DFT results

Within PBEsol, a (112) slab of Ga₄Sc₃ (Immm) is found to have a work function φ of 3.88 eV.
A (131) slab of ZrY₅N₆ (C2/m) was studied in r²SCAN, where its work function φ equals 1.88 eV.
Within r²SCAN, a (013) slab of Pt2Mo-type Ni₂V (Immm) (treated as non-magnetic) is found to have a work function φ of 4.84 eV.
A (102) slab of Pd₂PrSi₂ (I4/mmm) was studied in r²SCAN, where its work function φ equals 3.57 eV.